DFT results

formula & space group & functional & density of states within about 0.2 eV of the Fermi level [states/eV per atom] & spin polarisation near the Fermi level [%] & largest spin moment on one atom [μB] \\
\hline
Mn-Fe-Pd-Ni compound Mn$_{2}$Fe$_{3}$Pd$_{2}$Ni$_{3}$ & #123 & HSE06 & 0.283 & -22.42 & 4.079 \\